DFT results

Compound, Space group, Case, Method, Remark, Result
Nb7Mo5, Cmmm, "W-for-Mo substitution (W_Mo) (next to 4 Mo and 4 Nb), 1 in 10", HISS, -, mean density of states in a window of roughly ±0.4 eV centred on EF 0.694 states/eV per atom
HgB2SnO6, R-3, -, DFT (PBEsol), -, low-frequency dielectric constant 11.6
K4MgCdSn2, P-6m2, "Ba-for-K substitution (Ba_K) (next to 4 K, 3 Mg and 4 Sn), 1 in 16", HSE06 hybrid DFT, doubtful, substitutional energy -0.37 eV
HfSnS4, P21/m, -, r²SCAN+D3(BJ), -, harmonic average of the effective mass of holes over crystal directions 0.788 mₑ
SrZnO2, P3_121, -, HSE06 hybrid DFT, -, incompressibility 100 GPa
SrAuSbSe3, P2_1/m, "neutral vacant Sb site (Va_Sb), 24-atom cell", r2SCAN meta-GGA, -, mean density of states in a window of roughly ±0.4 eV centred on EF 0.329 states/eV per atom
AlB3N2P2, Cm, -, DFT-LDA, doubtful, harmonic average of the effective mass of holes over crystal directions 0.567 mₑ
MgScGaSe4, P222, -, DFT-LDA, -, formation energy per atom -1.01 eV/atom